| Formula | System | Theory | Remark | Mean energy of the majority-spin Nb d level in the conduction band (above the valence band edge) [eV] | Bottom of the majority-spin Nb d level in the conduction band (above the valence band edge) [eV] | Top of the majority-spin Nb d level in the conduction band (above the valence band edge) [eV] | Filling of the majority-spin Nb d level in the conduction band [%] | Share on Nb of the majority-spin Nb d level in the conduction band [%] |
|---|---|---|---|---|---|---|---|---|
| rhombohedral InGaZnO4 (R3m) with Nb substituting for 25% of the In (3.1×10²¹ dopants per cm³) | crystal with Ga and Zn in separate layers, periodic array of neutral dopants, at the undoped r2SCAN lattice, site symmetry 3m, no spin-orbit coupling | TASK on r2SCAN geometries | not checked against measurements; another form is close in energy, and other methods may prefer it; dopant states pin the Fermi level, so the carrier count is an estimate | 3.65 | 2.96 | 4.05 | 59 | 78 |
| InGaZnO4 (R3m) with Nb on 11.1% of the Ga sites (1.4×10²¹ cm⁻³) | crystal with Ga and Zn in separate layers, periodic array of neutral dopants, at the undoped r2SCAN lattice, site symmetry m, no spin-orbit coupling | HSE06 on r2SCAN geometries | not checked against measurements; another form is close in energy, and other methods may prefer it | 5.39 | 5.12 | 5.70 | 0.0 | 61 |